Simulation summary

gas-phase negative ion formation via e⁻ + HfCl(NH2)2 → Hf(NH2)2⁻ + Cl; r2SCAN-D4//ωB97X-D3(BJ) (remark: not checked against measurements); thermodynamic threshold (T = 0 K) 5.29 eV
hydroxylated monoclinic ZrO2(-111), with 4.5 bridging OH per nm², carrying the product of O-H* + Ru(EtCp)2 → O-Ru(EtCp)* + EtCpH, reaction Ru(EtCp)* + H2 → RuH* + EtCpH, in-plane cell area 1.33 nm²; rev-vdW-DF2//r2SCAN+rVV10 (remark: not checked against measurements; the precursor's own reaction is doubtful); E(adsorbed products) − E(separated reactants) -0.18 eV; reaction energy from the separated reactants to the separated products 2.56 eV; desorption energy E_des of the gas-phase product 2.74 eV